DFT results

1. Ga<sub>5</sub>As<sub>4</sub>Sb [I-4, no. 82], (1 0 0) face, 9.1 Å thick: DFT-PBEsol conduction band minimum below the vacuum level 3.92 eV
2. SnBr<sub>2</sub> [P6<sub>3</sub>/m, no. 176], (10-10) face, 14.3 Å thick: DFT-PBEsol conduction band minimum below the vacuum level 3.74 eV
3. Hg<sub>3</sub>S<sub>2</sub>Se [P3m1, no. 156], (11-20) face, 4.2 Å thick: hybrid DFT (HSE06) conduction band minimum below the vacuum level 4.00 eV
4. Mg<sub>2</sub>Cd<sub>3</sub>Se<sub>2</sub>Te<sub>3</sub> [Imm2, no. 44], (0 1 0) face, 6.7 Å thick: r2SCAN+rVV10 conduction band minimum below the vacuum level 3.84 eV
5. Sn<sub>2</sub>Se<sub>3</sub> [Pnma, no. 62], (0 0 1) face, 21.4 Å thick: MS1 conduction band minimum below the vacuum level 4.59 eV
6. CaBiS<sub>2</sub>Cl [C2/m, no. 12], (1 0 0) face, 13.2 Å thick: DFT (r2SCAN) conduction band minimum below the vacuum level 4.07 eV
7. YAgS<sub>2</sub> [P2/m, no. 10], (1 0 0) face, 19.4 Å thick: N12 conduction band minimum below the vacuum level 2.68 eV
8. K<sub>4</sub>HgP<sub>2</sub> [R-3m, no. 166], (11-20) face, 11.2 Å thick: PBE0@PBE conduction band minimum below the vacuum level 1.67 eV
9. HgZnO2 [I-42d], (110) surface, 7.0 Å film: vdW-DF3-opt1 conduction band minimum below the vacuum level 5.12 eV
10. KLiMgO<sub>2</sub> [C2/m, no. 12], (1 1 0) face, 9.5 Å thick: r2SCAN+D4 conduction band minimum below the vacuum level 1.34 eV
11. Hg2ZnO3 [Cmc21], (100) surface, 5.3 Å film: r2SCAN+D3(BJ) conduction band minimum below the vacuum level 3.68 eV
12. MgZnO<sub>2</sub> [Pna2<sub>1</sub>, no. 33], (1 0 0) face, 5.7 Å thick: hybrid DFT (HSE06) conduction band minimum below the vacuum level 2.85 eV
13. NaCrF6 [Fm-3m], (001) surface, 4.1 Å film: r2SCAN+rVV10 conduction band minimum below the vacuum level 7.36 eV
14. AuBa2N [R-3m], (11-20) surface, 10.0 Å film: HSE12s+SOC conduction band minimum below the vacuum level 2.08 eV
15. NaCoNi<sub>2</sub>O<sub>6</sub> [C2/m, no. 12], (1 0 0) face, 9.3 Å thick: LDA+U conduction band minimum below the vacuum level 6.53 eV
16. Mg<sub>2</sub>Cd<sub>3</sub>S<sub>5</sub> [I-4m2, no. 119], (1 0 0) face, 8.2 Å thick: HSE12s conduction band minimum below the vacuum level 3.62 eV
17. NaAgC<sub>2</sub> [P4/mmm, no. 123], (1 1 0) face, 7.9 Å thick: hybrid DFT (HSE06) conduction band minimum below the vacuum level 3.21 eV
18. FrAuI<sub>2</sub>Cl [I4/mmm, no. 139], (1 0 0) face, 12.2 Å thick: DFT-PBEsol conduction band minimum below the vacuum level 5.07 eV
19. MgVO<sub>3</sub> [Cmcm, no. 63], (1 1 0) face, 4.7 Å thick: DFT (LDA) conduction band minimum below the vacuum level 3.85 eV
20. GaSF [P3m1, no. 156], 2D sheet, layer number N = 1: PBEsol+D3+SOC (remark: doubtful) conduction band minimum below the vacuum level 3.61 eV
21. CsHgFCl2 [P21/m], (010) surface, 4.5 Å film: DFT (LDA) (remark: doubtful: the cells may differ in a second way, such as a distortion that only some of them made, so their differences needn't come from the stated change) conduction band minimum below the vacuum level 3.22 eV
22. Al<sub>2</sub>Se<sub>5</sub> [C2/m, no. 12], 2D sheet, 4-layer stack: r2SCAN+D3(BJ) conduction band minimum below the vacuum level 3.92 eV
23. KMnSbI6 [P312], (11-20) surface, 11.3 Å film: hybrid DFT (HSE06) conduction band minimum below the vacuum level 3.81 eV
24. KGaPo<sub>2</sub> [I4/mcm, no. 140], (1 0 1) face, 8.2 Å thick: DFT (r2SCAN) conduction band minimum below the vacuum level 3.36 eV
25. FrLuS<sub>2</sub> [P6<sub>3</sub>/mmc, no. 194], (11-20) face, 6.0 Å thick: hybrid DFT (HSE06) conduction band minimum below the vacuum level 1.60 eV
26. Ba<sub>2</sub>SbSnP [P2<sub>1</sub>/m, no. 11], (1 0 0) face, 14.7 Å thick: DFT-PBEsol conduction band minimum below the vacuum level 2.80 eV
27. Ra<sub>2</sub>AsI [R-3m, no. 166], (11-20) face, 9.8 Å thick: hybrid DFT (HSE06) conduction band minimum below the vacuum level 1.95 eV
28. Cs2KIrF6 [Fm-3m], (110) surface, 6.4 Å film: HISS conduction band minimum below the vacuum level 1.35 eV
29. α-LiN<sub>3</sub>, (0 1 0) face, 8.2 Å thick: r2SCAN+rVV10 conduction band minimum below the vacuum level 1.74 eV
30. BaCaAsF [P4/nmm], (101) surface, 8.4 Å film: PBEsol+D3(BJ) (remark: doubtful: the cells may differ in a second way, such as a distortion that only some of them made, so their differences needn't come from the stated change) conduction band minimum below the vacuum level 2.02 eV
31. BaGaAlTe<sub>4</sub>, (100)-oriented slab, ≈8-Å-thick layer with the outermost Te substituted by S, indices in the ordered crystal's lattice basis: TASK conduction band minimum below the vacuum level 2.40 eV
32. SrB<sub>2</sub>C<sub>2</sub> [I4/mcm, no. 140], (1 0 0) face, 10.8 Å thick: LAK conduction band minimum below the vacuum level 3.10 eV